DFT results

When diffusion of the Si vacancy along the coincidence interface of tetragonal MoSi2(110) with Si-terminated 3C-SiC(111) (4:9 lattice match, 0.1° rotation, strains of -2% and -2.3% in SiC) is calculated with GGA-PBEsol (remark: the same calculation in r2SCAN missed its lab check; an idealized interface), the migration barrier in the easiest direction minus the bulk's, plus the segregation energy is -0.14 eV.
We ran r²SCAN on diffusion of the Si self-interstitial along the (112)[1-10] symmetric tilt grain boundary in C11b MoSi2 (remark: not checked against measurements) and found that its migration barrier in the easiest direction minus the bulk's, plus the segregation energy is -3.25 eV.